RbPaIrO6 in #74 | r2SCAN | quadrupole coupling size (Ir): 225 MHz | highest NQR line (Ir): 113 MHz
C12H13NO3 in #4 | r²SCAN+rVV10 shifted to the HSE06 gap | onset of direct absorption at 10 per μm: 5.65 eV
L10 PdPt | r2SCAN | universal anisotropy index: 0.85
K5AuO2At2 in #55 | r²SCAN+rVV10 | field gradient's asymmetry (At): 0.01
In0.8125Ga0.1875As0.1875P0.6875Sb0.125/AlP1−xSbx (x = 0.5625) heterostructure (substrate: InP(001)) | HSE06 with spin–orbit coupling (remark: the electron barrier from the first layer into the second and hole barrier from the first layer into the second missed their lab checks) | electron barrier from the first layer into the second: 0.542 eV
ilmenite-type TiSnO3 in #148, chlorine-on-oxygen substitution (Cl_{O}), at the chemical potential limit most favorable to the defect | r²SCAN+rVV10 with HSE06 band edges (remark: further charges may be stable) | formation energy with Fermi level in mid gap: 1.05 eV
Ba3V2Se8 in #166, hole-type charge carriers | r²SCAN with spin–orbit coupling (remark: The undoped crystal's own electrons and holes change the coefficient by 10 μV/K or more up to 10¹⁸ per cm³ at 900 K, and the second set's often at heavier doping and lower temperature too. Those values hang on the gap, and on giving electrons and holes the same relaxation time. r2SCAN usually makes a gap too narrow. HSE06 gives these bands a gap of 1.50 eV) | highest power factor over relaxation time (with a coefficient of at least 100 microvolt per K, 600 K): 21 ×10¹⁰ W/(m K² s)
Y8IrCu2 in C2/m, 193Ir Mössbauer spectrum | r2SCAN | quadrupole splitting (Ir): 1.78 mm/s | field gradient Vzz (Ir): 11.1 ×10²¹ V/m² | field gradient's asymmetry (Ir): 0.49
CaY3 in #187 | r2SCAN | field gradient Vzz (Ca): -2.27 ×10²¹ V/m² | field gradient's asymmetry (Ca): 0.00 | quadrupole coupling size (Ca): 2.24 MHz | highest NQR line (Ca): 0.480 MHz
AgMg2InSe4 in #8 | GW (G0W0 from r²SCAN) | calculated least direct gap: 1.57 eV | calculated band gap with spin-orbit coupling: 1.56 eV | calculated least direct gap with spin-orbit coupling: 1.56 eV
YBO2Se in #36, nitrogen-on-oxygen substitution (N_{O}), Wyckoff site 4a, (x, y, z) = (0, 0.03, 0.08), atomic chemical potentials minimizing the defect formation energy | r²SCAN with HSE06 band edges | formation energy with Fermi level in mid gap: 0.90 eV
BiTiSbO6 in #163, at T = 300 K | r2SCAN | frequency below which heat is carried (50%): 88 cm-1 | frequency below which heat is carried (90%): 359 cm-1
LaIr2Sn2 in #139 | r2SCAN | field gradient Vzz (Ir): -6.38 ×10²¹ V/m² | field gradient's asymmetry (Ir): 0.00
VFe2Pt8 in C2/m | r²SCAN with spin–orbit coupling | orbital moments (spins along [0.49 0 1], Fe): 0.081 μB | orbital moments (spins along b, V): 0.026 μB | orbital moments (spins along b, Fe): 0.071 μB
CsAu2PSe4 in #23, gold-197 Mössbauer spectra | r²SCAN+rVV10 | quadrupole splitting (Au): -4.54 mm/s | field gradient Vzz (Au): -42.2 ×10²¹ V/m² | field gradient's asymmetry (Au): 0.29
SrSi2O5 in #64, neutral silicon vacancy defect (Vac_{Si}), 8f site at (0, 0.01, 0.64), Si-rich conditions | r2SCAN | unrelaxed formation energy: 14.15 eV | change of net moment: 2 μB
SrCa4Ir in Immm, 193Ir Mössbauer spectrum | r2SCAN | quadrupole splitting (Ir): -3.66 mm/s | field gradient Vzz (Ir): -23.1 ×10²¹ V/m² | field gradient's asymmetry (Ir): 0.41
La4PtAu in #11 | r2SCAN | field gradient Vzz (Pt): 30.1 ×10²¹ V/m² | field gradient's asymmetry (Pt): 0.58 | field gradient Vzz (Au): 29.4 ×10²¹ V/m² | field gradient's asymmetry (Au): 0.43 | quadrupole coupling size (Au): 389 MHz | highest NQR line (Au): 200 MHz
NiPt6Sb in #69 | r²SCAN with spin–orbit coupling | magnetic anisotropy constant: 0.78 MJ/m³ | magnetic anisotropy energy: 0.60 meV per magnetic atom
La2Pt4In3Ge in #115 | r2SCAN | field gradient's asymmetry (La): 0.86
MgFeP in #62 | r²SCAN with spin–orbit coupling | orbital moments (spins along a, Fe): 0.059 μB | orbital moments (spins along b, Fe): 0.056 μB
MgAl2Se4 in #166 | HSE06 with spin–orbit coupling | undoped carriers of each sign (900 K): 2.4e+14 per cm³
Sr5IrAu in #15 | r2SCAN | quadrupole coupling size (Au): 95.9 MHz | highest NQR line (Au): 50.9 MHz
ordered Mg0.125Zn0.875O in #156, aluminum-on-zinc substitution (Al_{Zn}), Wyckoff position 3d (0.83, 0.17, 0.5), growth conditions most favorable for the defect | r²SCAN with HSE06 band edges (remark: further charges may be stable) | formation energy with Fermi level at valence band top (charge 0): 0.41 eV
CuCoZrS4 in #74 | HSE06 with spin–orbit coupling | undoped Seebeck coefficient with scattering by density of states (600 K): -580 μV/K | undoped Seebeck coefficient with scattering by density of states (900 K): -316 μV/K
KHgSbSe3 in #11 | r²SCAN+rVV10 | field gradient Vzz (Hg): 15.2 ×10²¹ V/m² | field gradient's asymmetry (Hg): 0.24
La3Cu2Au in P-3m1, 197Au Mössbauer spectrum | r2SCAN | quadrupole splitting (Au): 0.12 mm/s | field gradient Vzz (Au): 1.11 ×10²¹ V/m² | field gradient's asymmetry (Au): 0.00
V6NiAu in #200, gold-197 Mössbauer spectra | r2SCAN | quadrupole splitting (Au): 0.01 mm/s | field gradient Vzz (Au): 0.086 ×10²¹ V/m² | field gradient's asymmetry (Au): 0.00
Ni2FePdO6 in #146 | r²SCAN+U | rms displacement at 298 K (Ni, c): 0.064 Å | rms displacement at 298 K (Ni, perpendicular to c): 0.060 Å | rms displacement at 298 K (Fe, c): 0.069 Å | rms displacement at 298 K (Fe, perpendicular to c): 0.065 Å | rms displacement at 298 K (Pd, c): 0.054 Å | rms displacement at 298 K (Pd, perpendicular to c): 0.054 Å
LaFe2Al3 in P6/mmm | r2SCAN | mean Bader basin volume (La): 22.2 Å³ | mean Bader basin volume (Fe): 20.2 Å³ | mean Bader basin volume (Al): 14.9 Å³
LaCo2Al2B in P4/mmm | r²SCAN with spin–orbit coupling | orbital moments (spins along c, La): -0.003 μB | orbital moments (spins along a, La): 0.005 μB
amorphous Ti0.9Nd0.1O1.95 on InGaAs2 | r2SCAN (remark: a learned potential made the glass; this method failed its lab check) | insulator density: 3.728 g/cm³ | insulator's optical permittivity: 4.543